HSE06 on r2SCAN+rVV10 geometries run on polar orthorhombic HfO2 (space group 29) with cation-site Ho at 12.5% and compensating O vacancies on 3.12% of the O sublattice, stress-free cell, one SQS of composition Hf28Ho4O62, uniform +P to -P reversal, polar ↔ spacer layers (remark: not checked against measurements) finished: switching barrier = 46.9 meV per formula unit
ωB97M-V/SMD//B3LYP-D4 run on the aqueous oxidation of the Si-H bond of Si-H on the dimer of a nine-atom cage cut from Si(100) and capped with H (a cluster model of silicon) by H2O2 with HCl, 3 further explicit waters, etchant at 1 mol/L, its parts already together, one-step oxidation (remark: this method missed its lab check; probably too high, as this functional overestimates saddles with a long O-O bond) finished: gas-phase electronic part of the Gibbs energy barrier at 25 °C = 53.8 kJ/mol, continuum solvation part of the Gibbs energy barrier at 25 °C = 37.6 kJ/mol, zero-point part of the Gibbs energy barrier at 25 °C = -8.5 kJ/mol, thermal enthalpy part of the Gibbs energy barrier at 25 °C = 4.1 kJ/mol, entropic (-TΔS) part of the Gibbs energy barrier at 25 °C = 47.5 kJ/mol
r2SCAN ΔSCF run on amorphous SiO2 between TiN(001) electrodes with 1.7 more O per nm², Si atom (bonded to 2 O at 1.63 to 1.71 Å, 1 N at 1.76 Å and 1 Si at 2.56 Å; 1.4 Å from the defect's centre; 2.0 Å into the amorphous SiO2 from the electrode's outer plane) at an O vacancy (2.0 Å into the amorphous SiO2 from the electrode's outer plane) in a stack (remark: atoms' shifts narrowly missed their lab check; one small model of the interface; the oxide's binding energies are probably too high) finished: core-level Si 2p binding energy (from the Fermi level, calibrated to one measured line) = 102.39 eV
r2SCAN+rVV10 with HSE06 band edges run on 1T-HfS2, interstitial Au atom, each chemical potential set to the energy per atom of the pure element (remark: a lower state may be missing; not checked against measurements) finished: formation energy with Fermi level in mid gap = 0.98 eV, most stable charge with Fermi level in mid gap = 1 e
GGA-PBEsol run on β-Si3N4(0001) surface terminated with 6.0 NH2 and 6.0 NH per nm², band of the symmetric N-H stretch of hydrogen-bonded NH2 bonded to Hf and Si (one mode per cell) at the reacting site before the step N-HfCl3* + N2H4 → N-HfCl2(NHNH2)* + HCl (earlier: HfCl4 binds at N-H and loses Cl as HCl), 1.5 nm² per periodic cell (remark: not checked against measurements; rough, from few k-points) finished: infrared intensity (per cell, summed over both in-plane directions) = 170 km/mol
RPBE on r2SCAN geometries run on B2Nb (P6/mmm), interstitial Si atom (remark: not checked against measurements; it pushes an atom of B off its site) finished: solution energy (against bulk Si) = 7.44 eV
r2SCAN meta-GGA run on a Zn vacancy near the interface of amorphous Al2O3 on ZnO(11-20), 2.3 Å into the ZnO from interface 1 (remark: one site in one model; the same calculation in HSE06 missed its lab check) finished: transition level above valence band of ZnO (+1/-1) = 0.15 eV, transition level above valence band of ZnO (-1/-2) = 0.51 eV
r2SCAN on HSE06 geometries run on beta-Ga2O3 (C2/m), Au on Ga's site, charge +1, spin 1/2, on the Ga site with 6 O at a mean 2.00 Å, about C1 symmetry, nucleus: O with 3 Ga at 1.87 to 2.05 Å and 1 Au at 2.25 Å, 2.25 Å from the atom with the most spin (remark: in a test radical the isotropic part was over 25% off the all-electron value) finished: isotropic ¹⁷O hyperfine coupling a = -83.1 MHz, axial ¹⁷O hyperfine coupling b (A∥ = a + 2b) = -32.5 MHz
r2SCAN meta-GGA run on amorphous In-Ga-Zn oxide (In:Ga:Zn = 4:1:1), O atom (bonded to 2 In, 1 Ga and 1 Zn; 3.93 Å from the defect) at interstitial H (charge +1; as a hydroxyl; nearest metals In at 2.5 Å, Zn at 2.5 Å, In at 2.6 Å, In at 2.8 Å and In at 3.0 Å) (remark: such values missed their lab check; a learned potential made the glass) finished: quadrupole coupling C_Q of ¹⁷O = 2.36 MHz, field-gradient asymmetry η = 0.62
LAK on r2SCAN geometries run on amorphous Ga-Zn oxide (Ga:Zn = 1:1), O atom (bonded to 2 Ga and 1 Zn; 3.75 Å from the defect) at an O vacancy (charge +2; the missing O was bonded to 1 Ga and 2 Zn; nearest metals Zn at 2.5 Å, Zn at 2.5 Å, Ga at 2.8 Å, Ga at 3.1 Å and Ga at 3.4 Å) (remark: such values missed their lab check; a learned potential made the glass; includes a lasting rearrangement of the glass) finished: quadrupole coupling C_Q of ¹⁷O = 5.74 MHz
r2SCAN meta-GGA run on Si substituting for Al at the coincidence interface of Al3Sc(111) with Si-terminated 3C-SiC(111), substituting on the most compressed Al site, one solute atom per 1.16 nm², matched at 4:13 surface cells, rotated by 13.9°, SiC strained by 4.1% and 4.1% (remark: not checked against measurements; an idealized interface, with no sites tried inside the SiC) finished: segregation energy from a substitutional site in bulk Al3Sc (negative if bound) = -0.32 eV
DFT-LDA run on Ga-Gd codoped zincblende AlN with 4.17% and 4.17% of the cations replaced, respectively, no applied stress, one SQS realization with cell contents Al44Ga2Gd2N48 (remark: not checked against measurements) finished: lattice constant a = 4.384 Å
RPBE on r2SCAN geometries run on Al2Pt (Fm-3m), Ge dopant on an Al site (remark: not checked against measurements) finished: solution energy (against bulk Ge and bulk Al) = 0.72 eV
GGA-PBEsol run on hydroxylated (101) face of α-cristobalite SiO2 with 4.9 OH nm⁻² present as single silanols, band of the antisymmetric deformation of CH3 bonded to Hf (2 modes per cell) at the reacting site after the step O-H* + HfCp2Me2 → O-Hf(C5H5)2Me* + CH4, 1.6 nm² per periodic cell (remark: such values missed their lab check in r2SCAN+rVV10; the product may have lower forms) finished: harmonic wavenumber (intensity-weighted mean) = 1384 cm-1
B2GP-PLYP-D3(BJ)//ωB97X-D3(BJ) run on gas-phase dissociative ionization e⁻ + ScCl3(NMe3) → ScCl3⁺ + NMe3 + 2 e⁻ (remark: not checked against measurements) finished: thermochemical threshold energy at 0 K = 12.92 eV
r2SCAN+rVV10 run on antimonselite (Sb2Se3), interstitial Na atom (remark: this charge state isn't settled) finished: distance from the Na atom to its nearest neighbour, Se (charge -1) = 2.72 Å